Calculated properties

DFT-HSE06 run on tetragonal rutile tin dioxide, N_O-Zn_Sn, charge -2, spin 1/2, about C2v symmetry, nucleus: Sn with 5 O at 2.07 to 2.10 Å and 1 N at 2.08 Å, 2.08 Å from the atom with the most spin, mean of 2 alike (remark: the isotropic part lacks core polarization) finished: isotropic ¹¹⁹Sn hyperfine coupling a = 523 MHz, axial ¹¹⁹Sn hyperfine coupling b (A∥ = a + 2b) = 10.7 MHz
r2SCAN on r2SCAN+rVV10 geometries run on amorphous SiO₂ surface with F at an areal density of 4.1 atoms/nm², N atom (bonded to 2 C and Hf, and to Si of the surface) of intact adsorbed HfCp(NMe2)3, surface concentration Γ = 0.69 nm⁻² (remark: one small patch, and a learned potential made the glass; the surface is metastable, as it has a lower form) finished: Bader charge of N (ground state) = -1.43 e, Bader charge of N (with the core hole, counting its charge) = -1.28 e, adsorbate's gain of Bader electrons with the core hole (which overstates the charge transfer) = 0.14